Calculated properties

Task: estimate the DD-PBE0 on r2SCAN geometries result for Y dissolved interstitially in a-SiCN:H with 21% H (defect charge +2, E_F at mid-gap, mean over cells (lowest-energy site in each)) (remark: not checked against measurements; the glass is a bond-switching model; the guest binds to a flaw of the glass in some cells; the glass settled further in some cells; charge or spin leaves the guest in some cells).
Answer: insertion energy relative to an isolated Y atom -5.22 eV

Task: estimate the PBEsol on r2SCAN geometries result for Co impurity in palladium silicide (P-62m, hexagonal) (rich limits from the elemental reference phases or the onset of spontaneous vacancy formation, neglecting secondary compound phases) (remark: the same calculation in r2SCAN missed its lab check; this route is in doubt).
Answer: Pd-rich equilibrium activation enthalpy of diffusion via V_Pd, with its most stable site as the zero of energy 3.35 eV and equilibrium activation energy for diffusion by the Pd vacancy mechanism, relative to its most stable site (Si-rich limit) 2.19 eV

Task: estimate the RPBE//rev-vdW-DF2 result for the reaction of adsorbed MoCl5 with adsorbed SiCl3 to adsorbed MoCl4 and adsorbed SiCl4 on Si-terminated hexagonal MoSi2(10-11) (remark: this method puts whole depositions too far uphill; the surface itself rearranges).
Answer: reaction energy at infinite separation of the adsorbed species -0.38 eV

Q: What does LAK ΔSCF on r2SCAN geometries give for a Ga atom (neighbours O at 1.92, 1.94, 2.00 and 2.01 Å; H at 1.56 Å; nearest metal Ga at 2.89 Å; 1.56 Å from the defect) at interstitial H (charge -1; as H on metal; nearest metals Ga at 1.6 Å, In at 2.5 Å, Ga at 2.7 Å, Ga at 2.8 Å and In at 3.5 Å) in a-InGaO (In:Ga = 1:2) (remark: not checked against measurements; a learned potential made the glass; usually not the lowest form at this charge; includes a lasting rearrangement of the glass; without the cell's charged background, about 0.2 eV higher per unit of positive charge)?
A: The Ga 2p chemical shift in binding energy, referenced to the average of all Ga sites in the defect-free film is -0.47 eV.

Task: estimate the r2SCAN+rVV10 result for a 3-atom indium cluster on oxygen-covered W(110) (1/2 monolayer, three-fold hollows, 2×1) (unreacted with the surface) (remark: this method missed its lab check).
Answer: E(heaped or upright) − E(flat-lying) 0.87 eV

Q: What does HSE06 on r2SCAN geometries give for an O atom (bonded to 2 Ga and 1 Zn; to 2 Ga and 2 Zn without the defect; 2.92 Å from the defect) at an O vacancy (charge 0; the missing O was bonded to 1 Ga and 2 Zn; nearest metals Zn at 1.5 Å, Ga at 1.7 Å, Zn at 1.9 Å, Ga at 3.2 Å and In at 3.6 Å) in In-Ga-Zn oxide (amorphous, 1:4:1 metal atomic ratio) (remark: such values missed their lab check; a learned potential made the glass; includes a lasting rearrangement of the glass)?
A: The ¹⁷O QCC (C_Q) is 5.10 MHz.

Task: estimate the r2SCAN with semicore states result for an In atom (bonded to 6 O at 2.07 to 2.40 Å) in In-Ga-Zn oxide (amorphous, 3:1:1 metal atomic ratio) (undefected host, quenched structure no. 8) (remark: such values missed their lab check, which had only other elements; a learned potential made the glass).
Answer: ¹¹⁵In quadrupolar coupling constant C_Q 139 MHz

Task: estimate the RPBE//rev-vdW-DF2 result for the step H2* + Cl* → HCl* + H* on Ni/Si-terminated NiSi(111) at a pre-existing Cl coverage of 6.9 per nm² (supercell area of 1.16 nm²) (remark: not checked against measurements; the layer rearranges into a higher form than its reference, and a lower one may exist).
Answer: reaction energy at infinite separation of the adsorbed species 0.43 eV

Q: What does PBEsol give for the band of the O-H stretch of OH bonded to two Hf (2 modes per cell) at the reacting site after the step O-H* + O-HfCl3* → (O)2HfCl2* + HCl (earlier: HfCl4 binds at O-H and loses Cl as HCl; one surface proton had also moved) on (001) facet of monoclinic HfO2 hydroxylated to 7.6 bridging OH sites per nm² (1.1 nm² surface cell) (remark: such values missed their lab check in r2SCAN+rVV10; the product may have lower forms)?
A: The intensity-weighted centroid of the harmonic frequencies is 3713 cm-1.

Q: What does PBEsol on HSE06 geometries give for a pair made of C-site S and Si-site vanadium in 4H-silicon carbide (4H polytype, charge +1, spin 1, on the quasi-cubic site of C and the quasi-cubic site of Si, about C3v symmetry, nucleus: S with 3 Si at 2.18 Å and 1 V at 2.31 Å, part of the defect, 2.31 Å from the atom with the most spin) (remark: the isotropic part lacks core polarization)?
A: The A_iso(³³S) is -9.86 MHz and the ³³S axial hyperfine coupling constant b (where A∥ = a + 2b) is -0.35 MHz.

Q: What does r2SCAN+rVV10 give for the reaction Si-C + H2S → Si-SH + H-C of one molecule with one Si-C bond in hydrogen-free a-SiOC containing 9 at.% carbon (Si42C10O64 cell) (at one 1.94 Å Si–C bond selected for a low transition-state energy, attacked Si coordinated by 3 O and 1 C, leaving C by 4 Si at 106°, 110° and 114° to that bond) (remark: this method missed its lab check on reaction energies; the glass is a bond-switching model)?
A: The net reaction energy E_rxn (reference: molecule in vacuum and empty glass matrix, negative values favorable) is -0.30 eV.

Q: What does PBEsol on HSE06 geometries give for a pair made of O-site F and Al-site Zr in sapphire (alumina) (charge +1, spin 1/2, about C1 symmetry, nucleus: Zr with 5 O at 1.99 to 2.16 Å and 1 F at 2.12 Å, part of the defect and with the most spin) (remark: not checked against measurements)?
A: The ⁹¹Zr quadrupole coupling constant C_Q is -42.6 MHz.

Q: What does r²SCAN give for O-site N in β-gallium oxide (C2/m, monoclinic) (Cs-symmetric center with net charge 0 at a 3-coordinated oxygen position)?
A: The average distance between the defect N atom and 3 neighboring Ga atoms is 1.904 Å and the total magnetic moment (spin contribution) is 1 μB.

Task: estimate the HSE06 result for Y-site Fe in cubic yttrium oxide (Ia-3, cubic) (charge -2, spin 3/2, on the Y site with 6 O at a mean 2.28 Å, about C1 symmetry, nucleus: O with 4 Y at 2.23 to 2.29 Å, 3.57 Å from the atom with the most spin).
Answer: PAW-sphere p spin population of the atom -0.006 electrons

Q: What does r2SCAN with HSE06 band edges give for Se on O's site in HfSiO4 (I41/amd) (remark: the host's gap may be too narrow)?
A: The trap level E_t − E_v (+/0) is 2.19 eV and the donor ionization energy (+/0) is 5.05 eV.

Q: What does LAK on r2SCAN geometries give for an O atom (bonded to 2 In and 1 Zn; to 3 In and 1 Zn without the defect; 2.54 Å from the defect) at an O vacancy holding one H (charge +1; as H on metal; the missing O was bonded to 1 In and 3 Zn; nearest metals Zn at 1.9 Å, Zn at 2.3 Å, Zn at 2.5 Å, In at 2.8 Å and Zn at 3.8 Å) in amorphous In-Ga-Zn oxide (In:Ga:Zn = 2:1:2) (remark: such values missed their lab check; a learned potential made the glass)?
A: The ¹⁷O QCC (C_Q) is 4.67 MHz.

Q: What does r2SCAN+rVV10 give for a surface Ge atom (bonded to 3 Ge, and to Ti of the adsorbate; 0.4 Å below the adsorbate-free surface's top heavy atom) beside intact adsorbed TiCl4 on clean Ge(100)-p(2×2) with buckled dimers (areal coverage of 0.78 per square nanometer)?
A: The min. Ge-Ge bond distance is 2.45 Å, the longest Ge–Ge bond length is 2.49 Å and the Ge–Ti bond length to the adsorbate is 2.60 Å.

Q: What does r²SCAN give for α-phase Ga2O3 (space group R-3c) with 6.25% of the Ga atoms replaced by Al (2.6×10²¹ cm⁻³) (non-SOC calculation, ordered array of neutral impurities, host at its undoped r2SCAN lattice constants) (remark: not checked against measurements)?
A: The conduction electron group velocity as a fraction of the undoped band's at the filling level for one electron per dopant atom, corrected for folding by the dopant superlattice is 0.99, the spectral weight of the unfolded conduction band at the level corresponding to one electron per dopant is 98 %, the projection of the conduction band onto Al atoms at the Fermi energy for one electron per dopant atom is 0.7 % and the projection of the pristine host conduction band onto the atom the dopant replaces, at the Fermi energy assuming one electron per dopant is 3.2 %.

Q: What does r2SCAN with semicore states give for an O atom (bonded to 3 In at 2.14 to 2.18 Å) in In-Ga-Zn oxide (amorphous, 5:1:3 metal atomic ratio) (undefected host, quenched structure no. 6) (remark: such values missed their lab check; a learned potential made the glass)?
A: The ¹⁷O QCC (C_Q) is 4.23 MHz.

Task: estimate the r2SCAN+rVV10 result for the band of the rock of CH3 bonded to C (mixed with the C-C stretch of CH3 bonded to C; 2 modes per cell) at the reacting site before the step O-Ru(EtCp)* + N2H4 → O-Ru(NHNH2)* + EtCpH (earlier: Ru(EtCp)(dmpd) binds at O-H and loses dmpd as Hdmpd; dmpd = 2,4-dimethylpentadienyl) on α-cristobalite SiO2(101) with 4.9 single silanols per nm² (1.6 nm² cell).
Answer: contrib. of named motion to band 37 %

Task: estimate the r2SCAN with HSE06 band edges result for Bi on Al's site in GaAl7N8 (Cm) (an ordered alloy, on the 4b site with 4 N neighbours at a mean 1.89 Å, in the growth that favours it most, with chemical potentials relative to the elements of 0 eV for Bi and -2.23 eV for Al) (remark: the defect may not keep this charge in a larger cell; an unsure finite-size correction; not checked against measurements).
Answer: defect formation energy at the valence band maximum (q = -4) 26.84 eV

Task: estimate the PBEsol result for the band of the symmetric Si-C stretch of CH3 bonded to Si (mixed with the Al-N stretch of N bonded to three Al and Si; skeletal bend at Al bonded to four N; the higher in wavenumber of 2 such; one mode per cell) at the reacting site after the step SiMe3(NMe2) → SiMe3* + NMe2* on bare AlN(10-10) (0.9 nm² cell) (remark: not checked against measurements; the product may have lower forms; less sure, as it couples to atoms that were held; rough, from few k-points).
Answer: sum of the two in-plane components of the infrared intensity per cell 260 km/mol

Q: What does HSE06 give for S-site P in zinc-blende ZnS (F-43m, cubic) (N↑ − N↓ equivalent to 0 μB at q = +1 and 1 μB at q = 0) (remark: one vibration describes it poorly; from an extrapolated curve; such barriers missed their lab check, and real ones can be far lower)?
A: The classical barrier to hole trapping by the defect in charge state 0, from configuration-coordinate curves is 0.18 eV.

Q: What does r2SCAN ΔSCF on r2SCAN+rVV10 geometries give for a C atom (bonded to 2 H, C and Ga; one of 3 alike) of intact adsorbed GaEt3 on pristine (101) facet of anatase TiO2 (areal coverage of 0.86 per square nanometer) (remark: its lab check passed, but had no case like this)?
A: The E_B(C 1s) (adsorbate-free surface E_vac = 0, calibrated to one experimental line) is 288.46 eV.

Q: What does rev-vdW-DF2 give for Si2H6 adsorbed on the Si-terminated (110) face of Mo3Si after preadsorption of 3.7 N(CH3)2 species per nm² (supercell area of 1.35 nm²) (remark: this method missed its lab check on clean surfaces; the layer rearranges into a higher form than its reference, and a lower one may exist; an adsorbate has partly split; an adsorbed state may be short-lived; the search may have missed a lower arrangement of the layer)?
A: The ΔE_ads (negative for stable adsorption) is -1.46 eV and the adsorption energy penalty vs. the clean surface (positive = weaker binding) is 0.26 eV.

Q: What does HSE06 give for the N_O defect in a-In-Ga-Zn-O with a cation ratio of In:Ga:Zn = 1:2:1 (O site, originally CN = 3 with r(O–Ga) = 1.82, 1.87 Å and r(O–In) = 2.08 Å) (remark: a learned potential made the glass; not checked against measurements, and a related check on crystals missed; the RPA puts such levels lower in energy; one site in one model; includes a lasting rearrangement of the glass)?
A: The trap depth E_c − E_t (+/-) is 0.97 eV.

Q: What does r²SCAN give for an O atom (bonded to 1 In, 2 Ga and 1 Zn; 3.79 Å from the defect) at interstitial H (charge +1; as a hydroxyl; nearest metals Zn at 2.5 Å, In at 2.7 Å, Zn at 2.7 Å, In at 2.8 Å and Ga at 3.1 Å) in In-Ga-Zn oxide (amorphous, 2:3:1 metal atomic ratio) (remark: not checked against measurements; a learned potential made the glass; includes a lasting rearrangement of the glass; without the cell's charged background, about 0.2 eV higher per unit of positive charge; with the core hole its sign may differ)?
A: The initial-state O 1s binding energy relative to the average for oxygen in the defect-free film is 0.01 eV and the ΔE_B(O 1s, initial state) with respect to the same site in the defect-free cell is 0.00 eV.

Task: estimate the r2SCAN with semicore states result for an O atom (bonded to 1 In and 3 Zn at 1.99 to 2.15 Å) in a-InZnO (In:Zn = 1:5) (undefected host, quenched structure no. 4) (remark: such values missed their lab check; a learned potential made the glass).
Answer: ¹⁷O QCC (C_Q) -1.82 MHz

Q: What does rev-vdW-DF2 give for Al(CH3CH(CH2)CH3)2* + CuI* → Al(CH3CH(CH2)CH3)2I* + Cu* over the η2-CuAl(001) surface terminated by Al and Cu (cell axes b < c < a) (remark: this method missed its lab check)?
A: The activation energy E_a (reference: reactants adsorbed separately) is 0.59 eV.

Q: What does HSE06 on r2SCAN+rVV10 geometries give for polar orthorhombic (Pca21) Hf0.5Zr0.5O2 (clamped to the polar phase's (101) plane at +3% biaxial strain, in its own lowest orientation, one quasi-random Hf16Zr16O64 cell) (remark: not checked against measurements)?
A: The energy referenced to the polar Pca21 film is 0.0 meV per formula unit.

Q: What does LC-ωPBE-D3(BJ)/SMD//B3LYP-D4 give for the aqueous cleavage of the Si-Si bond of Si(OH)3-SiH2SiH3 (a cluster model of silicon) by water (3 further explicit waters, in pure water, associative path) (remark: this method missed its lab check)?
A: The reactant-complex free energy at 25 °C, referenced to the free reactants is 10.0 kJ mol⁻¹, the ΔG for forming the first intermediate, an adduct, from the separate reactants at 25 °C is 51.9 kJ mol⁻¹, the free-energy change at 25 °C on going from the separated reactants to the second transition state (in which Si–Si breaks and H is transferred) is 104.5 kJ mol⁻¹, the Gibbs free energy of the second intermediate (bond cleaved, new group on the central atom) relative to the separated reactants at 25 °C is 70.9 kJ mol⁻¹, the free energy at 25 °C of the third activated complex (2 hydrogen transfers) with the separated reactants taken as zero is 77.8 kJ mol⁻¹ and the ΔG_PC relative to isolated reactants (T = 25 °C) is -79.2 kJ mol⁻¹.

Q: What does r2SCAN+rVV10 give for a single Sb adatom on Hf(0001) (remark: not checked against measurements; the slab's magnetism may be an artefact)?
A: The E_b of the adatom relative to the free atom (negative = bound) is -4.571 eV.